Computed values

- rhombohedral La2MgNi9 [No. 160], (01-12) facet: r2SCAN γ_surf 1.63 J/m2
- tetragonal Zr3Sb [No. 82], (101) facet: r2SCAN γ_surf 1.60 J/m2
- monoclinic ordered Zr0.5Ti0.5S3 [No. 6], (102) facet: r²SCAN+rVV10 γ_surf 0.34 J/m2
- β-cobalt oxyhydroxide, (01-12) facet, NM calculation: r2SCAN γ_surf 1.28 J/m2
- triclinic NiV9O15 [No. 2], (211) facet: r2SCAN γ_surf 1.36 J/m2
- orthorhombic YPd2Si [No. 62], (110) facet: r2SCAN γ_surf 1.42 J/m2
- trigonal Ti9C2N4 [No. 165], (11-22) facet: r2SCAN γ_surf 2.46 J/m2
- BaPt4As6 [C2/c], (110) surface: r2SCAN (remark: may be polar) γ_surf 1.11 J/m2
- orthorhombic Ra5Ga6O14 [No. 36], (221) facet: r2SCAN (remark: perhaps lowered by a distortion) γ_surf 0.83 J/m2
- orthorhombic Sc2Pd5Ge3 [No. 36], (150) facet: r2SCAN γ_surf 1.34 J/m2
- Pr2ErSi2 [P4/mbm], (110) surface: r2SCAN γ_surf 1.27 J/m2
- orthorhombic BaTi4O9 (barium tetratitanate) [No. 59], (001) facet: r2SCAN γ_surf 0.61 J/m2
- BaAg2Te2 [Pnma], (111) surface: r²SCAN+rVV10 γ_surf 0.60 J/m2
- tetragonal ZrAu2 [No. 139], (110) facet: r2SCAN γ_surf 1.21 J/m2
- orthorhombic Ac3InS6 [No. 36], (221) facet: r²SCAN+rVV10 γ_surf 0.67 J/m2
- cubic PtBiSb [No. 198], (201) facet: RPBE γ_surf 0.54 J/m2